Si(CF3)(OH)2-OSiH3 cluster (modelling a low-k film or a silane monolayer) undergoing H3O⁺-assisted hydrolysis of its Si-O bond in water, 3 additional explicit water molecules, 1 M etchant, associative mechanism; LC-ωPBE-D3(BJ)/SMD//B3LYP-D4 (remark: this method missed its lab check; probably too high, as the hydronium must stay beside the bond); Gibbs free energy of the reactant complex relative to the separated reactants at 25 °C 36.7 kJ mol⁻¹; Gibbs free energy of the first transition state (Si-O bond formation) relative to the separated reactants at 25 °C 61.2 kJ mol⁻¹; G_rel of the 1st intermediate (adduct, T = 25 °C, referenced to separated reactants) 55.3 kJ mol⁻¹; relative Gibbs energy of TS2 (hydrogen transfer, 25 °C, separated reactants as zero) 75.7 kJ mol⁻¹; relative free energy at 25 °C of the adduct formed as the second intermediate, with the sum of the isolated reactants set to zero 78.8 kJ mol⁻¹; TS3 free energy vs. free reactants (H transfer with Si-O bond rupture, 25 °C) 87.1 kJ mol⁻¹
metathesis reaction ReCl5 + AlI3 → ReCl4I + AlClI2 in the gas phase; ωB97X-D3(BJ); new Re–I bond length in the first product 2.51 Å; Mayer bond order of the first product's new rhenium–iodine bond 1.30; Hirshfeld partial charge on the Re atom of the first product 0.39 e
gaseous SiEtF3, name: ethyltrifluorosilane; binary-encounter-Bethe (BEB) theory on G0W0 levels//ωB97X-D3(BJ) (remark: not checked against measurements); total cross section for ionization by electron impact at 200 eV 9.49 Å²; total cross section for ionization by electron impact at 500 eV 5.96 Å²; total cross section for ionization by electron impact at 1000 eV 3.72 Å²
reaction MoCp2Cl2* → Mo(cyclo[CCHCHCHCH])CpCl2* + H* on Mo(110) precovered with 6.8 Cl per nm², surface cell area 1.75 nm²; harmonic transition-state theory on optB88-vdW//rev-vdW-DF2 (remark: the same calculation in rev-vdW-DF2 missed its lab check on clean surfaces' barriers; any barrier to entering the layer is left out; may be too fast, as any rise to the separated fragments isn't counted); log10 of the reactive uptake coefficient at 300 °C, excluding site blocking by the layer 0.0
a single Bi adatom on Rh(100); RPBE (remark: the same calculation in r2SCAN+rVV10 missed its lab check on metal adatoms); Eb of the adatom relative to the free atom (negative = bound) -4.195 eV
H* on Si-terminated PtSi(011) (b < a < c) pre-covered with 7.6 Pt nm⁻², surface cell area 1.58 nm²; rev-vdW-DF2 (remark: the surface itself rearranges; the layer rearranges into a lower form than its reference); Bader charge on the adsorbate (net) -0.04 e; adsorption-induced work function shift Δφ 0.01 eV; highest-frequency harmonic mode of the adsorbate 2126 1/cm
amorphous In2O3, In atom (bonded to 5 O and 1 H; to 6 O without the defect; 2.28 Å from the defect) at an O vacancy holding one H (charge +1; as H on metal; the missing O was bonded to 4 In; nearest metals In at 2.2 Å, In at 2.3 Å, In at 2.3 Å, In at 2.6 Å and In at 3.9 Å); HSE06 on r²SCAN geometries (remark: such values missed their lab check, which had only other elements; a learned potential made the glass); C_Q(¹¹⁵In) -233 MHz
fluorinated rutile GeO2(110), with 5.6 terminal F and 5.6 bridging F per nm², after replacing 0.9 O per nm² by 2 F each, reaction O(surface) + 2 HF(g) → 2 F(surface) + H2O(g), 1.07 nm² cell; RPBE//r²SCAN+rVV10 (remark: not checked against measurements; a rebuilt layer, which a real surface needn't reach; sensitive to the slab's thickness); ΔEr averaged over coverage from 0 to this value -0.03 eV
BN in F-43m, #216, substitutional Be on the B site adjacent to substitutional Be on the B site (BeB–BeB), charge -1, spin 1/2, about C2v symmetry, nucleus: N with 4 B at 1.55 to 1.57 Å, 2.47 Å from the atom with the most spin, mean of 4 alike; r²SCAN on HSE06 geometries (remark: in a test radical the isotropic part was over 25% off the all-electron value); ¹⁴N isotropic hyperfine coupling constant 2.53 MHz; ¹⁴N dipolar HFCC A_dip (A∥ = A_iso + 2A_dip) 1.84 MHz
clean 4H-SiC(11-20) surface, surface Si atom (bonded to 3 C, and to Cl of the adsorbate; 0.1 Å below the adsorbate-free surface's top heavy atom) beside intact adsorbed SiMe3Cl, 0.93 nm⁻² coverage; PBEsol ΔSCF on r²SCAN+rVV10 geometries (remark: its lab check passed, but had no case like this; at best metastable, as a reacted form is lower); Si 2p3/2 core ionization energy (relative to the vacuum level of the surface with no adsorbate, calibrated using one experimental peak) 105.86 eV; silicon 2p3/2 core-electron binding energy shift (ΔCEBE) from the same level in the substrate 0.30 eV
rutile SnO2 in P4_2/mnm, #136, substitutional Ga on the Sn site adjacent to a missing O atom (GaSn–VO), charge +2, spin 1/2, about Cs symmetry, nucleus: O with 1 Ga at 1.96 Å and 2 Sn at 2.11 Å, 2.74 Å from the atom with the most spin, mean of 2 alike; DD-PBE0 on HSE06 geometries; ¹⁷O A_iso -4.52 MHz; ¹⁷O dipolar hyperfine coupling T (A∥ = a_iso + 2T) -5.64 MHz; ¹⁷O quadrupolar coupling constant CQ 6.50 MHz; spin density integrated over the atom's Voronoi cell 0.029 electrons
amorphous Ga-Zn oxide (Ga:Zn = 1:1), O atom (neighbours Ga at 1.87 Å (which has 4 O), Zn at 1.90 Å (3 O), Zn at 1.97 Å (4 O), Zn at 2.15 Å (4 O); 2.75 Å from the defect) at an O vacancy (charge +2; the missing O was bonded to 4 Zn; nearest metals Zn at 2.3 Å, Zn at 2.5 Å, Zn at 2.7 Å, Zn at 2.7 Å and Ga at 3.3 Å), 1 eV broadening, energy scale calibrated to ZnO's measured peak; LAK with a full core hole on r²SCAN geometries (remark: such values missed their lab check; a learned potential made the glass); O K-edge absorption onset at a cross section of 0.25 Mb 532.24 eV; absorption-weighted mean photon energy ⟨E⟩ at the O K edge from 528 to 548 eV 538.79 eV; O K-edge XAS peak position (1st of 3 peaks) 534.0 eV; energy of the 2nd of 3 maxima in the oxygen K-edge X-ray absorption spectrum 541.9 eV; position of the 3rd of 3 oxygen K-edge X-ray absorption peaks 544.0 eV
an adatom of Ni on free-standing monolayer GaTe; DFT-HSE06 (remark: the same atoms are lower as another defect; such sites, shapes and spins missed their lab check); vertical height of Ni above the outermost atomic layer of the monolayer, charge state 0 0.54 Å; Bader (QTAIM) charge of the Ni atom, q = 0 -0.12 e; total magnetic moment (spin only) in charge state -1 1 Bohr magnetons; d(Ni–Ga) to the nearest neighbour at q = -1 2.20 Å; vertical height of Ni above the outermost atomic layer of the monolayer, charge state -1 0.38 Å; Bader (QTAIM) charge of the Ni atom, q = -1 -0.03 e
ordered Mg0.5Zn0.5O in Pmc2_1, #26, substitutional Pt on the Zn site (PtZn), alloy with ordered site occupancies; r²SCAN with HSE06 band edges (remark: spin-orbit coupling matters here, and is left out; less sure for a partly filled d or f shell; the host's gap may be too narrow); (+/0) charge transition level above the VBM 2.37 eV; (+/0) charge transition level below the CBM 1.50 eV; (0/-) charge transition level above the VBM 3.01 eV; (0/-) charge transition level below the CBM 0.86 eV
amorphous mixed oxide of indium, gallium and zinc in the atomic proportions 3:1:1, O atom (bonded to 2 In and 2 Zn; 3.93 Å from the defect) at an O vacancy holding one H (charge +1; as H on metal; the missing O was bonded to 2 In and 2 Zn; nearest metals Zn at 1.7 Å, Zn at 1.8 Å, In at 2.5 Å, In at 2.7 Å and Zn at 3.6 Å); DFT-r2SCAN (remark: such values missed their lab check; a learned potential made the glass); ¹⁷O quadrupole coupling C_Q (eQV_zz/h) 2.77 MHz; asymmetry ηQ of the quadrupole coupling tensor 0.22
wurtzite GaN with Fe on 4.17% of the cation sites, stress-free, one quasi-random Ga46Fe2N48 cell; r²SCAN+rVV10; average Z*_Born(Ga) for directions perpendicular to c 2.65 e; average Born effective charge of Ga, ∥ c 2.78 e; average Z*_Born(Fe) for directions perpendicular to c 2.24 e; average Born effective charge of Fe, ∥ c 2.46 e; average Z*_Born(N) for directions perpendicular to c -2.63 e; average Born effective charge of N, ∥ c -2.77 e